Computed values

According to r²SCAN, rhombohedral Cs2LuScS4 (R-3m) has an electron effective mass m* of 0.59 m0.